At the HISS level, B_Si at a Si dangling bond with two Si and one O back-bonds near the Si(001)/Al2O3 interface (d = 0.6 Å into Si, interface 1: upper Si(001)/Al2O3) (remark: one site in one model; shallow levels aren't counted) shows a Fermi-level-independent charge state within the band gap of Si of 0.00 e. According to r2SCAN-D4//ωB97X-D3(BJ), the gas-phase WBr5 + SiCl3 abstraction product complex before separation into WBr4 and SiBrCl3 (triplet electronic state) (remark: not checked against measurements; strong spin-orbit coupling is left out) has a relative enthalpy at 298 K (vs. separated reactants) of -178.2 kJ mol⁻¹. At the CCSD(T)//ωB97X-D3(BJ) level, the gas-phase dissociative ionization e⁻ + Se(NEt2)(OH) → Se(NEt2)⁺ + OH + 2 e⁻ (remark: not checked against measurements) shows a thermochemical threshold Eth(0 K) of 10.00 eV. At the r2SCAN+rVV10 level, the reaction P=O + HCl → P(Cl)-OH of one molecule with one P=O bond in borophosphosilicate glass (BPSG) with 3 B and 2 P atoms per 14 Si atoms (Si28B6P4O75 cell) (at one 1.45 Å bond picked as typical, with the attacked P bonded to O at 1.45, O at 1.57, O at 1.57 and O at 1.58 Å, and the double bond's O to 1 P, with the molecule beside it, before it reacts) (remark: the glass is a bond-switching model) shows a net atomic charge on the attacked P (Bader) of 3.78 e, an AIM charge on the O of the double bond of -1.46 e, a Bader effective charge of the Cl atom originating from the molecule of -0.43 e and a transferred-H Bader charge of 0.40 e. At the r²SCAN level, a freestanding 3.1 nm thick membrane with (0001) surface orientation, made of Al3Ir (space group P63/mmc, No. 194) (conduction along [11-20] at 300 K, slab of 24 atomic layers cleaved to leave Al 1.32 Å above the underlying Al/Ir plane on each face) (remark: not checked against measurements; magnetic here, unlike the bulk, perhaps spuriously) shows a ballistic-limit G/W of 11.2 G₀/nm, a conductance per unit cross-section in the ballistic limit of 0.282 ×10¹⁵ S/m², a bulk-normalized ballistic conductance per area of 1.20, a conductivity normalised by its bulk value at the same constant τ of 1.33 and a percentage of ballistic conductance carried by majority-spin electrons of 58 %. According to RPBE//r2SCAN+rVV10, the reaction W(CO)6 → W(CO)5* + CO* (dissociative adsorption) on Re(0001) clean surface (in-plane supercell area 1.05 nm²) (remark: not checked against measurements) has a ΔE_ads before reaction (negative if bound) of -0.62 eV, an energy change on going from the separated reactants to the product of -0.66 eV and a reaction energy relative to the separated reactants, product at the best site found of -1.38 eV. According to optB88-vdW//rev-vdW-DF2, the SiI2-elimination step cyclo[CH(SiI2)CHCHCHCH]* → (Cp)* + SiI2* on a Si/Ti-terminated C54-TiSi2(131) slab (cell axes ordered a < b < c) (remark: the same calculation in rev-vdW-DF2 missed its lab check) has a forward activation barrier from the adsorbed reactant of 0.69 eV. According to r2SCAN-D4//ωB97X-D3(BJ), the gas-phase reaction CoCp2 + Si(OCH3)(OSiH3)3 → Co(CH3O)Cp + Si(OSiH3)3(cyclo[CHCHCHCHCH]) (second reactant: a molecular model of a methoxy group; surface modeled: silica) (remark: not checked against measurements; another of the model's groups binds in the highest saddle, which may lie too low; spin-contaminated) has a transition-state enthalpy at 298 K relative to the separated reactants, doublet path, step 1 of 2 of 138.0 kJ mol⁻¹. At the r²SCAN level, a Ga atom (bonded to 5 O; 2.95 Å from the defect) at an O vacancy holding two H (charge +2; as one H on metal and a hydroxyl; the missing O was bonded to 1 In and 2 Ga; nearest metals Ga at 1.8 Å, Ga at 1.9 Å, In at 2.5 Å, Ga at 3.2 Å and Ga at 3.6 Å) in amorphous In-Ga oxide (In:Ga = 1:5) (remark: such values missed their lab check; a learned potential made the glass) shows a ⁷¹Ga quadrupole coupling C_Q (eQV_zz/h) of -5.2 MHz and an electric-field-gradient (EFG) asymmetry η of 0.44. At the r2SCAN-D4/SMD//B3LYP-D4 level, the reaction in which the F⁻ anion in water splits the Si–N bond of Si(OH)-NH at one vertex of a Si4(NH)6 cage mimicking silicon nitride (all other vertices bearing H) (3 added explicit waters, c(etchant) = 1 mol/L, along the associative path) (remark: this method missed its lab check) shows a G(adduct intermediate) − G(separated reactants) at 25 °C of 26.2 kJ mol⁻¹ and a ΔG(separated reactants → TS2) for Si–N bond cleavage with 2 transfers of H at 25 °C of 36.8 kJ mol⁻¹. According to r²SCAN, a Ga atom (bonded to 4 O; 2.72 Å from the defect) at interstitial H (charge -1; as H on metal; nearest metals Ga at 1.5 Å, Ga at 2.7 Å, Ga at 2.8 Å, Ga at 3.2 Å and Zn at 3.4 Å) in amorphous gallium zinc oxide with an atomic Ga:Zn ratio of 5:1 (remark: such values missed their lab check; a learned potential made the glass; usually not the lowest form at this charge) has a ⁷¹Ga quadrupole coupling C_Q (eQV_zz/h) of -23.5 MHz and an electric-field-gradient (EFG) asymmetry η of 0.71. At the DLPNO-CCSD(T)/CBS//B3LYP-D4 plus ωB97M-V/SMD solvation level, Si–C bond cleavage by HF in the low-k organosilicate cluster model Si(OH)3-CH3 in aqueous solution (4 added explicit waters, c(etchant) = 1 mol/L, along the associative path) (remark: this method missed its lab check; the change with temperature is unreliable) shows a log10 of the Eyring rate constant per bond (s⁻¹) at 80 °C and 1 M etchant of -14.9. According to HSE06 on r2SCAN geometries, c-BN:Se (F-43m) with Se_N on 6.25% of N sites, 5.3×10²¹ cm⁻³ (periodic dopants in charge state q = 0, undoped lattice parameters from r2SCAN, w/o SOC) (remark: this method missed its lab check) has an electron optical effective mass of 0.449 m_0 and a bare free-carrier plasmon energy of 4.04 eV. According to r2SCAN ΔSCF on r2SCAN+rVV10 geometries, an O atom (in Cl2MoO2; bonded to Mo, and to Ge of the surface) of reacted MoO2Cl2 (inserted into a surface Ge-Ge bond) on Ge(100)-(2×1), with one H on each dimer atom (coverage 0.78 per nm²) (remark: not checked against measurements; other products may be lower) has an initial-state term of ΔEB(O 1s) relative to O attached to Mo in MoO2Cl2 gas of -0.53 eV. At the r²SCAN level, Mo_Al in α-Al2O3 (total magnetic moment 0 μB for q = -3 and 1 μB for q = -4, metastable configuration at q = -3) (remark: a lower electronic state was found; an unsure charge correction; such values missed their lab check) shows a PL band width W(0 K) for hole capture by the -4 state of 0.68 eV. At the r2SCAN on HSE06 geometries level, Os_Ti in rutile (TiO2) (charge -1, spin 1/2, about C2h symmetry, nucleus: O with 3 Ti at 1.92 to 2.03 Å, 4.09 Å from the atom with the most spin, mean of 4 alike) (remark: the sign means little, as η is near 1) shows a ¹⁷O quadrupole coupling constant of 1.35 MHz. At the r2SCAN+rVV10 level, the reaction HF(g) → F(surface) + 1/2 H2(g) on F-covered Pd(111) at a coverage of 22.9 F atoms/nm², starting from the clean surface (0.79 nm² slab cell) (remark: this method missed its lab check; a rebuilt layer, which a real surface needn't reach; r2SCAN+rVV10's magnetism here may be an artefact) shows a mean reaction energy between zero coverage and this coverage of 0.67 eV. According to r²SCAN, an N dangling bond plus added F (two Si back-bonds) near the Si3N4/GaN polar-face interfaces (Si3N4/GaN interface #2 (N-polar, (000-1)), 2.5 Å on the amorphous Si3N4 side) (remark: one site in one model; the site was built around H, so may be tight; a lower structure may be missing; the passivant doesn't stay bonded at the defect; the defect moves or rebonds away from this site; not checked against measurements) has an energy released on binding a free F atom, with the defect in charge state +1 both before and after of 5.77 eV, an energy released on binding a free F atom, with the defect in charge state 0 both before and after of 5.14 eV, a binding energy relative to an isolated F atom (positive if bound) with the Fermi level at the valence band maximum of GaN of 6.03 eV, a binding energy relative to an isolated F atom with the Fermi level at midgap of GaN (positive = bound) of 5.72 eV and a binding energy relative to an isolated F atom with the Fermi level at the conduction band minimum of GaN (positive = bound) of 4.30 eV. According to ωB97M-V/SMD//B3LYP-D4, HF-mediated Si–O bond scission in the SiO2 model cluster SiF3-OSi(OH)3 in water (1 extra explicit H2O, etchant concentration 1 mol/L, stepwise via adduct) (remark: this method missed its lab check; rough, as its top isn't a saddle) has a ΔG‡ at 25 °C (maximum rise in G from the reactants or any prior minimum) of 36.9 kJ mol⁻¹, a log10 of the Eyring rate constant per bond (s⁻¹) at 25 °C and 1 M etchant of 6.3 and a log10 of the bimolecular Eyring rate constant per bond (L mol⁻¹ s⁻¹, 25 °C, dilute limit) of 6.3. At the HISS level, V_O with added N near the a-SiO2/a-InGaZnO4 interface (model 2) (0.5 Å deep in a-SiO2, measured from interface 2) (remark: one site in one model; includes a wider rearrangement of the stack; not checked against measurements) shows an energy released on binding a free N atom, with the defect in charge state +2 both before and after of 3.62 eV. At the r²SCAN level, ZrN (space group Fm-3m, No. 225) ((100) equi-biaxial tensile straining with free Poisson relaxation perpendicular to the plane) shows a relative volume change at 0.8% biaxial strain of 1.2 %, a relative volume change at 2% biaxial strain of 3.1 %, a relative volume change at 4% biaxial strain of 6.4 %, a relative volume change at 6% biaxial strain of 9.8 % and a relative volume change at 8% biaxial strain of 13.2 %. At the HISS + one-dimensional multiphonon theory with HSE06 coupling level, the (O_i + Si_C) complex in 4H-SiC (at the h site of C, total magnetic moment 0 μ_B for q = +2 and 1 μ_B for q = +1, metastable configuration for q = +1) (remark: one charge is never the lowest (negative U); the carrier changes its orbital on the way; depends on where the coupling is taken; such values missed their lab check badly, and real capture can be far faster) shows a hole capture cross-section σp at 300 K via direct multiphonon emission, defect charge q = +1 before capture of 4.2e-18 cm². According to r2SCAN with half a core hole, an O atom (neighbours In at 2.05 Å (which has 4 O), Ga at 2.16 Å (5 O), In at 2.19 Å (5 O), In at 2.53 Å (6 O)) in amorphous indium gallium oxide with an atomic In:Ga ratio of 2:1 (non-defective cell, melt-quench realization 6, spectrum broadened by 1 eV, photon energies calibrated using the experimental ZnO peak) (remark: not checked against measurements; a learned potential made the glass) has an O K-edge σ_abs at peak 1 of 4 of 1.16 Mb, an absolute height of the 2nd of 4 peaks in the oxygen K-edge absorption spectrum of 0.92 Mb, an O K-edge XAS peak height (absolute cross section, 3rd of 4 peaks) of 0.79 Mb and an O K-edge absorption cross section at the 4th of 4 peaks of 0.42 Mb. At the LDA level, Y-doped, O-deficient tetragonal ZrO2 (P42/nmc) with Y on 12.5% of cation sites and compensating vacancies on 3.12% of O sites (0% biaxial strain relative to the polar phase's (111) plane, lowest-energy orientation for this phase, one Zr28Y4O62 SQS cell) (remark: the same calculation in r2SCAN+rVV10 missed its lab check; a more distorted form of the stress-free polar phase is lower) shows an energy relative to the polar o-phase (Pca2_1) film of -64.2 meV per formula unit.